Simulation summary

Task: estimate the DFT-PBEsol result for ordered In0.5Ga0.5Se0.25Te0.75 (space group R3m) ((0001) plane strained biaxially by -2.4%).
Answer: mean atomic volume 25 A^3/atom

Task: estimate the DFT-PBEsol result for SrGeBr6 (space group Fm-3m).
Answer: mean atomic volume 41 A^3/atom